Calculated properties

We ran r2SCAN meta-GGA on Mo (bcc) sigma-5 (210)[001] symmetric tilt boundary containing Sb (solute coverage of one atom per 0.89 nm²) (remark: this method missed its lab check) and found that its E_seg at the most favorable segregation site, relative to a substitutional site in bulk Mo (negative if bound) is -0.77 eV.